Calculated properties

| compound | symmetry | functional | imaginary part of the interband dielectric function averaged over 800–2500 nm | mean absorption cross section per unit volume of a small sphere in water at wavelengths from 700 to 1350 nm [μm² per μm³] | mean absorption cross section per unit volume of a small sphere in water at wavelengths from 400 to 700 nm [μm² per μm³] |
|---|---|---|---|---|---|
| Cr₂Te₄V | C2/m | r²SCAN+rVV10 | 13.2 | 6.3 | 11.4 |